Task: estimate the rev-vdW-DF2//r2SCAN+rVV10 result for the reaction N-H* + SiBr4 → N-SiBr3* + HBr (first ligand exchange) on β-Si3N4(0001) with 6.0 NH2 and 6.0 NH per nm² (1.50 nm² cell) (remark: r2SCAN+rVV10 missed its lab check on barriers).
Answer: activation barrier (from the adsorbed state) 0.32 eV, transition-state energy (relative to the separated reactants) -0.08 eV and reverse barrier (from an intermediate) 0.33 eV

Task: estimate the HSE06 ΔSCF result for an O atom (bonded to 1 Si at 1.59 Å and 1 Hf at 1.97 Å with an angle of 129°; 3.0 Å from the defect's centre; 0.3 Å into the amorphous SiO2 from the SiO2/HfO2 interface nearest the channel's upper face) at an O vacancy (charge 0; 0.9 Å into the amorphous HfO2 from the SiO2/HfO2 interface nearest the channel's upper face) in a stack of HfO2/SiO2 on Si(110) (remark: atoms' shifts narrowly missed their lab check; one small model of the interface).
Answer: core-level O 1s binding-energy shift (relative to the same atom without the defect) -0.04 eV

Task: estimate the PBE0-D3(BJ)//ωB97X-D3(BJ) result for the gas-phase proton-transfer reaction WF₆ + HBr → WBrF₅ + HF (remark: the same calculation in ωB97M-V missed its lab check on activation energies; part of the path wasn't followed, so the barrier may be higher).
Answer: activation enthalpy at 298 K (from separated reactants, singlet path) 102.2 kJ/mol

Task: estimate the LAK on r2SCAN geometries result for an O atom (bonded to 3 Ga; 2.40 Å from the defect) at an O vacancy holding two H (charge 0; as two H on metals; the missing O was bonded to 3 Ga; nearest metals Ga at 1.6 Å, Ga at 2.0 Å, Ga at 2.1 Å, Ga at 3.0 Å and Ga at 3.6 Å) in a-Ga₂O₃ (remark: such values missed their lab check; a learned potential made the glass).
Answer: quadrupole coupling C_Q of ¹⁷O 4.92 MHz